Crystal & Space group & Functional & E_form [eV atom⁻¹] \\
\hline
Ba2N2Cl & C2/c & HSE06 & -1.24 \\
Sn₄AuIr & P4/mmm, #123 & GAM & -0.10 \\